- CdZnSi₂S₆ (space group #146): GGA-PBE calculated minimum direct band gap 1.567 eV
- Zr7P4O8 (space group P-1), +1.5% uniaxial strain along [010]: HSE06@PBE calculated minimum direct band gap 1.663 eV
- GeSi₂N₄ (space group #11), under 15 GPa: HSE06@PBE calculated minimum direct band gap 5.962 eV
- In₂GaN₃ (space group #44): HSEsol calculated minimum direct band gap 1.020 eV
- InAlO₃ (space group #8): HSE06@PBE calculated minimum direct band gap 3.732 eV
- LaAgSTe (space group P21/c), +0.8% biaxial strain in the (010) plane: PBE0@PBE calculated minimum direct band gap 2.158 eV
- Ge₂C₃ (space group #166): GGA-PBE calculated minimum direct band gap 0.264 eV
- Zn4SSe2Te (space group P3m1): PBE0 calculated minimum direct band gap 2.124 eV
- YAgSTe (space group #25), (001) biaxial strain, ε = +2%: GW (G0W0 from PBEsol) calculated minimum direct band gap 1.365 eV
- Sb₂S₃ (space group #166), biaxially strained by +2.4% in the (0001) plane, cell otherwise fixed: r²SCAN+D3(BJ) calculated minimum direct band gap 0.599 eV; vs observed: unstrained Sb2S3 (Pnma): smallest direct gap 1.72 eV (single crystal, direct, optical absorption)
- wurtzite ZnS: GGA-PBEsol calculated minimum direct band gap 2.154 eV; vs observed: band gap 3.91 eV (2H, 2 K, gap at Gamma)
- Tl₂TeCl₆ (space group #225), under uniaxial strain of +2% in the [001] direction, other dimensions fixed: GGA-PBE calculated minimum direct band gap 2.474 eV